[r²SCAN] tetragonal Hf4 N5 in I4/m: bare conduction-electron plasma energy Ep = 3.74 eV, smallest principal Drude plasma energy ħω_p = 3.58 eV, energy of the lowest-lying plasmon = 1.58 eV, energy width of the transparent range above the plasmon = 0.76 eV, percentage of solar radiation absorbed by an opaque slab = 62 %, VLT (10 nm film) = 78 %
[r²SCAN] Li4PtRuO6 in C2: hole effective mass along [100] = 3.3 m_e, effective mass of holes in the b direction = 36 m_e
[r2SCAN+rVV10] triclinic C14H13CoNO7 in P-1: n-type DOS effective mass = 2.9 m_e, effective conduction band density of states (300 K) = 1.2e+20 cm^-3, spacing of the two lowest conduction bands in the spin channel of the CBM = 0.02 eV, energy separation to the opposite-spin conduction band minimum = 0.03 eV, DOS effective mass m*_DOS (holes) = 11 m_e, effective valence band density of states (300 K) = 9.1e+20 cm^-3
[HSE] tetragonal K2 O4 Pt1 Ra1 in I-4m2: calculated energy gap = 1.14 eV
[r2SCAN+rVV10] CsCl-type ThBi: shortest Th–Bi bond length = 3.41 Å
[r²SCAN] burnt lime (CaO): G = 82.0 GPa, Young's modulus = 200 GPa, lateral contraction ratio ν = 0.22, crystallographic density Dx = 3.38 g/cc, bulk modulus B = 117 GPa, universal anisotropic index = 0.01 [experimental value: shear modulus 81.2 GPa (cubic), Young's modulus 200 GPa (ceramic), Poisson's ratio 0.223 (rock salt, 273 K, Hill average of single-crystal constants, ultrasonic pulse), density 3.32 g/cm³ (293 K, approximate), bulk modulus 111 GPa (halite, static compression)]
[r²SCAN] BaPd2Ge in R-3m: density of states at the Fermi level = 0.57 per eV per atom
[r²SCAN] trigonal O6 Pt2 Sc1 in P-31m: normalized volume derivative of the magnetic moment, (V/M)(dM/dV) = 0.15, bulk modulus B = 175 GPa
[r2SCAN+rVV10] C16H38Cl2CuN6O8 in P-1: Cu atomic magnetic moment μ(Cu) = 0.59 μB
[r²SCAN] orthorhombic Ba1 Ni1 Zn3 in Cmcm: average atomic basin volume of barium from Bader analysis = 25.6 Å³, average atomic basin volume of nickel from Bader analysis = 15.6 Å³, average atomic basin volume of zinc from Bader analysis = 18.9 Å³
[r²SCAN] Ca3Mg2In3 in Immm: C11 = 81.1 GPa, C12 = 20.0 GPa, C13 = 32.3 GPa, C22 = 67.8 GPa, C23 = 17.7 GPa, C33 = 49.5 GPa
[r²SCAN] tetragonal Al1 As1 Cu1 O1 in P4/nmm: arsenic 4p occupation number per atom = 3.8, DOS-weighted average of E − EF over occupied As 4p states = -3.18 eV, oxygen 2p occupation number per atom = 5.1, DOS-weighted average of E − EF over occupied O 2p states = -6.82 eV
[r²SCAN] Sc4Rh7P6 in Im-3m: imaginary part of the interband dielectric function at 3 eV = 15, imaginary part of the interband dielectric function at 5 eV = 8.9
[r2SCAN+rVV10] monoclinic Fe1 K1 S1 Se1 in C2: electron effective mass me* at 3° from c = 2.2 m_e, mn* at 3° to the bc-plane normal = 8.0 m_e, electron effective mass along [010] = 12 m_e
[r²SCAN] tetragonal As1 Ir1 Pd1 in P4/nmm: CIELAB lightness L* = 80, a* coordinate in CIELAB color space = -1, CIELAB yellow-blue coordinate b* = 7, C* = 7
[r2SCAN+rVV10] monoclinic Ba1 Ce1 Ni1 Se4 in P21/m: abs(CQ) for Ni = 30.8 MHz, highest Ni NQR frequency = 15.8 MHz
[r²SCAN] tetragonal In2 Pt9 Sn1 in P4/mmm: small-sphere absorption in water over the 400–700 nm range = 11 μm²/μm³, small-sphere absorption in water over the 700–1350 nm range = 2.7 μm²/μm³
[r²SCAN] PdCr3S6 in R-3: (ρλ)_max (worst transport axis) = 56.5 ×10⁻¹⁶ Ω m², spin polarisation of the current = -51 %
[r2SCAN+rVV10] orthorhombic Br1 F3 Ru1 in Cmmm: C11 = 30.6 GPa, C12 = 6.9 GPa, C13 = 19.7 GPa, C22 = 22.9 GPa, C23 = 8.5 GPa, C33 = 131 GPa
[r2SCAN+rVV10] monoclinic Nb1 S6 Ta2 in C2/m: bare conduction-electron plasma energy Ep = 2.91 eV, smallest principal Drude plasma energy ħω_p = 1.07 eV, energy of the lowest-lying plasmon = 21.41 eV, localised surface plasmon Q factor (−ε1/ε2) for 633 nm light = 0.19, percentage of solar radiation absorbed by an opaque slab = 57 %, VLT (10 nm film) = 51 %
[r²SCAN] tetragonal B2 Cr1 Mo1 in I-4m2: electric field gradient Vzz at Mo = 1.69 ×10²¹ V/m², EFG asymmetry parameter η at the Mo site = 0.95, abs(CQ) for Mo = 0.900 MHz, highest Mo NQR frequency = 0.240 MHz, electric field gradient Vzz at Cr = -2.65 ×10²¹ V/m², EFG asymmetry parameter η at the Cr site = 0.50
[r²SCAN] monoclinic Al2 Au2 Cu5 in C2/m: imaginary part of the interband dielectric function at 0.5 eV = 103, imaginary part of the interband dielectric function at 0.75 eV = 67, imaginary part of the interband dielectric function at 1 eV = 33, imaginary part of the interband dielectric function at 1.25 eV = 20, imaginary part of the interband dielectric function at 1.5 eV = 15, imaginary part of the interband dielectric function at 2 eV = 13
[r²SCAN] orthorhombic Ca2 Ir5 Si4 in Fmmm: reflectance at 450 nm = 46 %, reflectance at 550 nm = 50 %, reflectance at 633 nm = 56 %, reflectance at 650 nm = 56 %
[r2SCAN+U] triclinic B6 Cu9 O22 Ti2 in P-1: average atomic basin volume of copper from Bader analysis = 11.1 Å³, average atomic basin volume of titanium from Bader analysis = 6.9 Å³, average atomic basin volume of boron from Bader analysis = 1.6 Å³, average atomic basin volume of oxygen from Bader analysis = 13.8 Å³